Within r2SCAN, a Zn atom (bonded to 4 O at 1.88 to 2.28 Å) in amorphous indium-zinc oxide (1:2 In:Zn) (pristine structure from quench run 6) (remark: such values missed their lab check; a learned potential made the glass) is found to have a quadrupole coupling C_Q of ⁶⁷Zn of 33.1 MHz and a field-gradient asymmetry η of 0.54.

A Zn atom (neighbours O at 1.97, 1.98 and 2.00 Å; H at 1.68 Å; nearest metal Ga at 3.12 Å; 1.68 Å from the defect) at an O vacancy holding one H (charge +1; as H on metal; the missing O was bonded to 1 Ga and 3 Zn; nearest metals Zn at 1.7 Å, Zn at 2.1 Å, Zn at 2.2 Å, Ga at 3.0 Å and Zn at 3.4 Å) in amorphous gallium-zinc oxide (1:5 Ga:Zn) was studied in HSE06 on r²SCAN geometries (remark: such values missed their lab check; a learned potential made the glass), where its quadrupole coupling C_Q of ⁶⁷Zn equals -4.1 MHz and its field-gradient asymmetry η equals 0.62.

A Zn atom (bonded to 4 O at 1.94 to 2.03 Å) (the 3rd highest in coupling of 3 such) in amorphous indium-zinc oxide (1:5 In:Zn) (pristine structure from quench run 6) was studied in HSE06 on r²SCAN geometries (remark: such values missed their lab check; a learned potential made the glass), where its quadrupole coupling C_Q of ⁶⁷Zn equals 12.7 MHz.

A Zn atom (bonded to 4 O; 3.50 Å from the defect) at an O vacancy (charge 0; the missing O was bonded to 1 In, 1 Ga and 2 Zn; nearest metals Zn at 1.6 Å, Zn at 1.7 Å, In at 2.2 Å, Ga at 2.4 Å and Zn at 2.8 Å) in amorphous oxide with a metal composition of In:Ga:Zn = 1:3:6 was studied in r2SCAN (remark: such values missed their lab check; a learned potential made the glass), where its quadrupole coupling C_Q of ⁶⁷Zn equals 12.8 MHz and its field-gradient asymmetry η equals 0.66.